DFT results

Ba on Hf's site next to N on O's site in monoclinic HfO2 (P21/c) (charge +2, spin 1/2, on the O site with 3 Hf at a mean 2.08 Å, about C1 symmetry, nucleus: O with 1 N at 1.36 Å, 2 Hf at 2.15 to 2.27 Å and 1 Ba at 2.54 Å, 1.36 Å from the atom with the most spin) was studied in HSE06, where its ¹⁷O Fermi contact term equals -14.9 MHz, its anisotropic part b of the ¹⁷O hyperfine interaction (A∥ = a_iso + 2b) equals -25.8 MHz, its ¹⁷O CQ equals -11.4 MHz, its quadrupolar asymmetry parameter ηQ equals 0.23, its Voronoi atomic spin population ρ equals 0.138 electrons and its spin-up minus spin-down s occupation in the atom's PAW sphere equals 0.002 electrons. Substitutional titanium on the hafnium site next to a silicon vacancy in zircon-type hafnium orthosilicate (charge -1, spin 1/2, about C2v symmetry, nucleus: O with 1 O at 1.31 Å and 2 Hf at 2.14 to 2.81 Å, with the most spin, mean of 2 alike) was studied in HSE06, where its ¹⁷O Fermi contact term equals -43.5 MHz, its anisotropic part b of the ¹⁷O hyperfine interaction (A∥ = a_iso + 2b) equals -86.8 MHz, its Voronoi atomic spin population ρ equals 0.496 electrons, its spin-up minus spin-down s occupation in the atom's PAW sphere equals 0.008 electrons and its p-projected spin magnetization within the atom's PAW sphere equals 0.409 electrons. Substitutional sulfur on the oxygen site in monoclinic zirconium oxide (charge +3, spin 1/2, on the O site with 3 Zr at a mean 2.09 Å, about C1 symmetry, nucleus: O with 3 Zr at 2.06 to 2.17 Å, 2.54 Å from the atom with the most spin) was studied in DD-PBE0 on HSE06 geometries (remark: this charge is never the stable one), where its ¹⁷O Fermi contact term equals -16.4 MHz, its anisotropic part b of the ¹⁷O hyperfine interaction (A∥ = a_iso + 2b) equals -14.8 MHz, its ¹⁷O CQ equals -1.10 MHz and its Voronoi atomic spin population ρ equals 0.089 electrons. Within HSE06, Rh on Al's site in α-Al2O3 (R-3c) (charge +2, spin 1, about C1 symmetry, nucleus: O with 3 Al at 1.88 to 2.03 Å and 1 Rh at 1.94 Å, 1.94 Å from the atom with the most spin) is found to have a ¹⁷O Fermi contact term of -4.08 MHz, an anisotropic part b of the ¹⁷O hyperfine interaction (A∥ = a_iso + 2b) of -7.36 MHz, a Voronoi atomic spin population ρ of 0.072 electrons, a spin-up minus spin-down s occupation in the atom's PAW sphere of 0.001 electrons and a p-projected spin magnetization within the atom's PAW sphere of 0.059 electrons. Within r2SCAN on HSE06 geometries, substitutional scandium on the magnesium site next to a magnesium vacancy in magnesia (charge +2, spin 3/2, about C2v symmetry, nucleus: O with 5 Mg at 2.13 to 2.23 Å, with the most spin, mean of 2 alike) (remark: in a test radical the isotropic part was over 25% off the all-electron value) is found to have a ¹⁷O Fermi contact term of -25.4 MHz and an anisotropic part b of the ¹⁷O hyperfine interaction (A∥ = a_iso + 2b) of -30.0 MHz. Substitutional sulfur on the oxygen site next to the oxygen self-interstitial in low quartz (silicon dioxide) (charge +1, spin 1/2, about C1 symmetry, nucleus: O with 2 Si at 1.61 to 1.62 Å, 2.98 Å from the atom with the most spin) was studied in DD-PBE0 on HSE06 geometries, where its ¹⁷O Fermi contact term equals -6.06 MHz, its anisotropic part b of the ¹⁷O hyperfine interaction (A∥ = a_iso + 2b) equals -2.55 MHz, its ¹⁷O CQ equals -5.43 MHz and its Voronoi atomic spin population ρ equals 0.015 electrons.